Calculated properties

thermal ALD of NiSi on Ni/Si-terminated NiSi(111) from Ni(iPr-amd)2, then Si2Cl6, then H2 (doses: 10 Pa for 2 s then 100 Pa for 10 s then 100 Pa for 10 s, with 5 s purges, iPr-amd: N,N'-diisopropylacetamidinate) was studied in a mean-field microkinetic model on optB88-vdW//rev-vdW-DF2 (worse than guessing on published processes) (remark: this model missed its lab check; growth from the precursor alone may be false; the precursor already loosens a ligand as it lands; the model has no sink for the precursor's carbon, so any that stays limits growth; no growth of NiSi, with solid C favoured; that may be false, as this functional puts deposition too far uphill; not yet steady), where its net Ni atom uptake per ALD cycle at 100 °C equals 0.00 atoms/nm², its net Si atom uptake per ALD cycle at 100 °C equals 0.00 atoms/nm², its net Ni atom uptake per ALD cycle at 300 °C equals 0.030 atoms/nm² and its net Si atom uptake per ALD cycle at 300 °C equals 0.0068 atoms/nm².

Within a mean-field microkinetic model on optB88-vdW//rev-vdW-DF2 (worse than guessing on published processes), thermal ALD of Ni2Si on Ni-terminated δ-Ni2Si(100) (axes b < a < c) from Ni(iPr-dad)2, then SiH3CH3 (doses: 10 Pa for 2 s then 100 Pa for 10 s, with 5 s purges, iPr-dad: 1,4-diisopropyl-1,4-diazabutadiene) (remark: this model missed its lab check; growth from the precursor alone may be false; the model has no sink for the precursor's carbon, so any that stays limits growth; saturation is unsure, as dense layers rebuild the surface; unlimited, CVD-like growth from an endless supply of gas, off the film's composition, with solid C favoured; the amount may depend on the film's assumed reach) is found to have a net Ni atom uptake per ALD cycle at 300 °C of 42 atoms/nm² and a net Si atom uptake per ALD cycle at 300 °C of 85 atoms/nm².

Within a mean-field microkinetic model on optB88-vdW//rev-vdW-DF2 (worse than guessing on published processes), thermal atomic layer deposition of NiSi2 by sequential exposure of the Si-terminated NiSi2(111) surface to Ni(Me-amd)2 and SiH3Cl (doses: 10 Pa for 2 s then 100 Pa for 10 s, with 5 s purges, Me-amd: N,N'-dimethylacetamidinate) (remark: this model missed its lab check; growth from the precursor alone may be false; the precursor already loosens a ligand as it lands; the model has no sink for the precursor's carbon, so any that stays limits growth; saturation is unsure, as dense layers rebuild the surface; unlimited, CVD-like growth from an endless supply of gas, with solid C favoured; the amount may depend on the film's assumed reach) is found to have a net Ni atom uptake per ALD cycle at 400 °C of 32 atoms/nm² and a net Si atom uptake per ALD cycle at 400 °C of 50 atoms/nm².